Relaxed structures from a DFT study of N on O's site next to N on O's site in MgO (Fm-3m)

They can include metastable forms, forms that only their symmetry keeps from distorting, and reference structures, such as a clean host or a free molecule. Many lattices were held, and may come from another functional. Learned potentials proposed many of the starting structures, and made any amorphous part.

A supercell with the defect (80 Mg, 2 N and 78 O atoms, charge -1, net moment 1 μB), relaxed in HSE06:
160
Lattice="4.2038 8.4076 -8.4076 8.4076 8.4076 4.2038 8.4076 -8.4076 4.2038" pbc="T T T"
O 8.416 4.195 -6.299
Mg 4.221 6.322 -6.322
Mg 8.407 6.303 -6.298
Mg 6.289 8.391 -6.321
O 8.43 8.404 -6.283
Mg 8.4 10.501 -6.309
O 6.339 6.272 -6.246
Mg 12.587 0.023 -4.204
O 8.399 2.108 -4.201
Mg 10.499 2.111 -4.203
O 12.576 2.135 -4.204
Mg 4.204 4.204 -4.204
O 6.307 4.194 -4.189
Mg 8.405 4.205 -4.2
O 10.503 4.211 -4.2
Mg 12.606 4.204 -4.203
O 4.201 6.304 -4.195
Mg 6.308 6.303 -4.199
O 8.417 6.304 -4.188
Mg 10.509 6.307 -4.2
O 6.308 8.41 -4.196
Mg 8.408 8.408 -4.205
O 10.516 8.409 -4.197
O 8.413 10.513 -4.202
Mg 10.515 10.517 -4.205
O 10.515 12.616 -4.205
Mg 6.303 -0.002 -2.101
O 8.401 0.002 -2.098
Mg 10.509 0.003 -2.096
O 2.098 2.123 -2.122
Mg 4.192 2.09 -2.097
O 6.304 2.1 -2.098
Mg 8.404 2.102 -2.099
O 10.498 2.11 -2.096
Mg 12.609 2.101 -2.096
O 14.711 2.124 -2.082
O 4.202 4.203 -2.1
Mg 6.302 4.199 -2.098
O 8.405 4.203 -2.098
Mg 10.508 4.202 -2.1
O 12.61 4.208 -2.101
Mg 14.715 4.201 -2.102
O 6.304 6.304 -2.101
Mg 8.408 6.305 -2.099
O 10.514 6.306 -2.101
Mg 12.615 6.305 -2.102
O 14.717 6.306 -2.107
Mg 6.305 8.408 -2.106
O 8.409 8.409 -2.104
Mg 10.511 8.41 -2.101
O 12.616 8.408 -2.104
Mg 14.716 8.409 -2.103
Mg 8.412 10.514 -2.106
O 10.512 10.511 -2.105
Mg 12.614 10.513 -2.101
O 14.717 10.505 -2.1
Mg 10.521 12.624 -2.107
O 12.616 12.59 -2.083
Mg 14.716 12.612 -2.096
O 12.577 0.033 -2.044
O 10.508 -4.2 -0.002
Mg 6.307 -2.108 0
O 8.403 -2.102 0.004
Mg 10.51 -2.1 -0.003
N 2.07 -0.032 0
Mg 4.185 -0.032 0.001
O 6.304 -0.005 0.003
Mg 8.403 -0.001 0.002
O 10.496 0.002 0.013
Mg 12.607 0.003 0.003
Mg 2.071 2.083 0
O 4.2 2.098 0.001
Mg 6.298 2.096 0.003
O 8.402 2.097 -0.001
Mg 10.507 2.102 0
O 12.61 2.111 0.01
Mg 14.714 2.102 -0.003
Mg 4.198 4.197 0.001
O 6.301 4.2 -0.003
Mg 8.407 4.204 0.002
O 10.512 4.195 -0.011
Mg 12.614 4.204 -0.001
O 14.719 4.209 0
Mg 16.823 4.21 -0.004
Mg 6.306 6.306 0
O 8.406 6.304 -0.009
Mg 10.514 6.303 -0.004
O 12.625 6.303 -0.014
Mg 14.718 6.307 -0.002
O 16.817 6.311 -0.004
Mg 18.936 6.338 -0.002
Mg 8.406 8.411 -0.006
O 10.512 8.409 -0.01
Mg 12.611 8.406 0.002
O 14.719 8.408 -0.005
Mg 16.814 8.414 -0.001
O 18.882 8.443 -0.002
Mg 10.509 10.51 0
O 12.613 10.505 0.001
Mg 14.71 10.509 0.004
O 10.543 6.272 2.043
O 8.374 8.44 2.042
Mg 6.305 -4.205 2.102
O 8.404 -4.199 2.099
Mg 10.508 -4.207 2.1
O 6.31 -2.105 2.108
Mg 8.406 -2.103 2.102
O 10.506 -2.102 2.103
Mg 12.61 -2.104 2.1
Mg 6.302 -0.001 2.105
O 8.404 -0.001 2.106
Mg 10.506 0 2.101
O 12.608 -0.001 2.1
O 6.305 2.102 2.103
Mg 8.407 2.105 2.101
O 10.511 2.097 2.1
Mg 12.613 2.103 2.099
O 14.716 2.102 2.097
O 4.205 4.204 2.1
Mg 6.314 4.212 2.104
O 8.41 4.182 2.082
Mg 10.513 4.205 2.095
O 12.623 4.196 2.095
Mg 14.717 4.204 2.098
O 16.818 4.206 2.097
O 6.284 6.309 2.079
Mg 8.424 6.322 2.116
Mg 12.612 6.303 2.096
O 14.72 6.303 2.098
Mg 16.818 6.308 2.1
O 18.895 6.311 2.12
Mg 10.493 8.391 2.117
O 12.634 8.403 2.082
O 10.505 -4.203 4.204
O 8.409 -2.101 4.205
Mg 10.509 -2.105 4.202
O 12.605 -2.103 4.197
Mg 8.408 0.003 4.205
O 10.509 -0.001 4.202
Mg 12.612 -0.001 4.199
O 14.704 0.002 4.187
O 8.412 2.101 4.204
Mg 10.515 2.101 4.202
O 12.618 2.094 4.199
Mg 14.717 2.1 4.199
O 16.814 2.112 4.188
Mg 8.439 4.223 4.203
O 10.545 4.17 4.203
Mg 12.622 4.195 4.203
O 14.722 4.197 4.2
Mg 16.819 4.204 4.199
N 8.439 6.337 4.203
Mg 10.533 6.282 4.204
O 12.646 6.27 4.205
Mg 12.615 -2.101 6.302
O 12.607 0.003 6.298
Mg 14.715 0.003 6.297
Mg 12.612 2.103 6.305
O 14.705 2.11 6.298
Mg 16.813 2.101 6.299
